compound; symmetry; theory; modulus of elasticity in shear [GPa]; Young's modulus of elasticity [GPa]
BaLaTe2; R-3m; r²SCAN+rVV10; 24; 61